Computed values

Task: estimate the r²SCAN, harmonic result for tetragonal Pt7ScCa2P3 in I-4m2 (element: P).
Answer: RMS displacement of P along one axis at 298 K (r2SCAN) 0.07 angstrom